Computed values

formula; space group; case; method; remark; result
monoclinic HfO2; P21/c, no. 14; substitutional Ca on the Hf site neighboring substitutional C on the O site (Ca_Hf–C_O), charge +2, on the O site with 3 Hf at 2.04 to 2.14 Å, atom: O with 1 C at 1.30 Å, 1 Ca at 2.35 Å and 2 Hf at 2.40 to 2.72 Å, 1.3 Å from the defect; r2SCAN; -; "Bader charge of O (ground state) -1.30 e; change in the Bader charge of O (from the perfect crystal) -0.01 e"
alpha-Al2O3; -; O self-interstitial neighboring substitutional Hf on the Al site (O_i–Hf_Al), charge -1, atom: O with 2 Al at 1.79 to 1.83 Å, 1 Hf at 1.99 Å and 2 O at 2.16 to 2.21 Å, 2.0 Å from the defect; r2SCAN; -; "Bader charge of O (ground state) -1.50 e; change in the Bader charge of O (from the perfect crystal) 0.17 e"
hydroxylated m-ZrO2(-111) at a bridging OH coverage of 4.5 nm⁻²; -; "surface O atom (bonded to Zr, and to Ti of the adsorbate; 0.8 Å above the adsorbate-free surface's top heavy atom) beside the adsorbed product of the step O-H* + TiCl4 → O-TiCl3* + HCl, coverage 0.75 per nm²"; r²SCAN on r²SCAN+rVV10 geometries; the product may have lower forms; "Bader charge of O (ground state) -1.04 e; Bader charge of O (with the core hole, counting its charge) -0.67 e"
MgO; Fm-3m; Co on Mg's site, charge +1, atom: O with 1 Co at 1.99 Å and 5 Mg at 2.10 to 2.25 Å, 2.0 Å from the defect; r2SCAN; the ground state's spin is unsure; "Bader charge of O (ground state) -1.49 e; change in the Bader charge of O (from the perfect crystal) 0.18 e"
ordered Hf0.5Zr0.5O2; Pc, no. 7; missing O atom neighboring substitutional Ga on the Hf site (v_O–Ga_Hf), polar orthorhombic phase, Hf and Zr in alternate (001) planes, charge -3, on the O site with 2 Hf at 2.04 to 2.14 Å and 1 Zr at 2.17 Å; r2SCAN; -; "Bader charge of O (mean over 3 atoms 3.2 Å from the defect's centre, the lower in value of 2 sorts there) -1.35 e; Bader charge of O (one atom 3.2 Å from the defect's centre, the higher in value of 2 sorts there) -1.31 e; Bader charge of Zr (one atom 3.2 Å from the defect's centre) 2.40 e; Bader charge of O (one atom 3.3 Å from the defect's centre) -1.38 e; Bader charge of O (one atom 3.4 Å from the defect's centre) -1.29 e; Bader charge of O (one atom 3.6 Å from the defect's centre) -1.35 e"
(101) face of alpha-cristobalite SiO2 carrying 4.9 hydroxyls per square nanometre as single silanols; -; "O atom (in C3H9O5Si; bonded to 2 O) of the adsorbed product of the step O-SiMe(OMe)2* + O3 → O-Si(OMe)2(OOOMe)* (earlier: SiMe(OMe)3 binds at O-H and loses OMe as MeOH), coverage 0.61 per nm²"; r²SCAN on r²SCAN+rVV10 geometries; the product may have lower forms; Bader charge of O (ground state) -0.07 e